Computed values

With r²SCAN+rVV10, we obtain for BaAgSb [P-6m2] an electron band mass of 0.59 m0.